We ran VASP (RPBE) on Cu on Ni(111) at 200 Pa and 250 °C and found that its lowest exchange energy with the second layer is 0.26 eV, its barrier of O + H is 1.07 eV and its log10 of the cleaning time in seconds is 0.24.
We ran our DFT code (PBE) on Pt/Re(0001) under −2% strain at 25 °C and 1 Pa and found that its lowest exchange energy with the second layer is 0.02 eV, its barrier of O + H is 0.79 eV and its barrier of OH + H is 0.40 eV.
We ran our DFT code (PBE) on Ni3Cu/Ni(111) at 150 °C and found that its lowest exchange energy with the second layer is 0.14 eV, its CO adsorption energy is -1.96 eV, its C-O stretch of atop CO is 2037 cm⁻¹ and its CO coverage is 0.50 ML.
When Ir3Sn on Ir(111) at 150 °C and +1% strain is calculated with VASP (RPBE), the lowest exchange energy with the second layer is 0.93 eV, the CO adsorption energy is -1.41 eV, the C-O stretch of atop CO is 2039 cm⁻¹ and the CO coverage is 0.27 ML.
When Pd(111) at 0 °C is calculated with RPBE, the lowest exchange energy with the second layer is 0.00 eV and the CO adsorption energy is -1.64 eV.
When Pd3Sn on Rh(111) at 170 °C and +1.5% strain is calculated with our DFT code (PBE), the lowest exchange energy with the second layer is 0.53 eV, the M-CO stretch of atop CO is 418 cm⁻¹, the desorption temperature is 381 K and the CO coverage is 0.47 ML.
We ran VASP (RPBE) on the −1% strained Pt3In/Ru(0001) surface at 10000 Pa and 160 °C and found that its lowest exchange energy with the second layer is 1.17 eV, its barrier of O + H is 0.80 eV, its barrier of OH + H is 0.63 eV and its log10 of the cleaning time in seconds is 1.43.
When Pt3Ru/Ir/Ru(0001) at +2% strain is calculated with RPBE, the lowest exchange energy with the second layer is -0.34 eV and the height of OH above the scaling line is -0.23 eV.
When Cu/Ru(0001), 160 °C, 100 Pa is calculated with our DFT code (PBE), the lowest exchange energy with the second layer is 1.30 eV, the barrier of O + H is 1.08 eV and the log10 of the cleaning time in seconds is -0.17.
When Rh on Ru(0001) at 100 Pa and 90 °C is calculated with VASP (RPBE), the lowest exchange energy with the second layer is 0.35 eV, the barrier of O + H is 1.23 eV, the barrier of OH + H is 0.88 eV and the log10 of the cleaning time in seconds is 4.09.
When Pd3Ag on Pt(111) at 120 °C and −1.5% strain is calculated with RPBE, the lowest exchange energy with the second layer is 0.02 eV.
When Au3In-covered Ag(111) at P = 1 Pa and T = 250 °C is calculated with RPBE, the lowest exchange energy with the second layer is 0.03 eV, the barrier of O + H is 0.55 eV and the barrier of OH + H is 0.25 eV.
When Pt/Pd(111), 250 °C, 10000 Pa is calculated with RPBE, the lowest exchange energy with the second layer is -0.03 eV and the barrier of OH + H is 0.30 eV.
We ran RPBE on the Cu(111) surface under +1% strain at 300 °C and 3000 Pa and found that its lowest exchange energy with the second layer is 0.00 eV and its barrier of O + H is 1.06 eV.
When Cu3Pt on Cu(111) at 50 °C and −2% strain is calculated with VASP (RPBE), the lowest exchange energy with the second layer is 0.19 eV, the M-CO stretch of atop CO is 449 cm⁻¹, the desorption temperature is 284 K and the CO coverage is 0.25 ML.
When Pt3Ag/Pt(111), 350 °C, 100 Pa is calculated with VASP (RPBE), the lowest exchange energy with the second layer is 0.05 eV, the barrier of OH + H is 0.79 eV and the log10 of the cleaning time in seconds is -1.85.
When Ir(111) (T = 150 °C, p = 100 Pa) is calculated with our DFT code (PBE), the lowest exchange energy with the second layer is 0.00 eV, the barrier of O + H is 1.05 eV and the log10 of the cleaning time in seconds is -0.71.
We ran RPBE on Cu/Rh(111), 190 °C, 10000 Pa and found that its lowest exchange energy with the second layer is 0.36 eV and its barrier of O + H is 1.21 eV.
We ran our DFT code (PBE) on +2%-strained Pt(111) with a subsurface Rh monolayer and found that its lowest exchange energy with the second layer is 0.29 eV, its height of OH above the scaling line is 0.19 eV, its overpotential of oxygen reduction is 0.775 V and its overpotential of hydrogen evolution is 0.23 V.
When Os/Ru(0001), 200 °C, 100 Pa is calculated with our DFT code (PBE), the lowest exchange energy with the second layer is -0.23 eV, the barrier of O + H is 1.56 eV, the barrier of OH + H is 0.84 eV and the log10 of the cleaning time in seconds is 3.86.
We ran VASP (RPBE) on the Ru(0001) surface under −1.5% strain at 140 °C and 100 Pa and found that its lowest exchange energy with the second layer is 0.00 eV, its barrier of O + H is 1.53 eV, its barrier of OH + H is 1.11 eV and its log10 of the cleaning time in seconds is 5.09.
We ran RPBE on Pt3Au-covered Pt(111) at P = 100 Pa and T = 400 °C and found that its lowest exchange energy with the second layer is 0.39 eV and its barrier of OH + H is 0.29 eV.
When Pt/Co/Ru(0001), 200 °C is calculated with RPBE, the lowest exchange energy with the second layer is 0.44 eV.
When Pt3Re/Os(0001) at −1.5% strain, 25 °C, 10000 Pa is calculated with VASP (RPBE), the lowest exchange energy with the second layer is -0.21 eV, the barrier of O + H is 1.10 eV, the barrier of OH + H is 0.99 eV and the log10 of the cleaning time in seconds is 5.64.